## IrZn [P63/mmc]
optB88-vdW results
theoretical band gap: 0.00 eV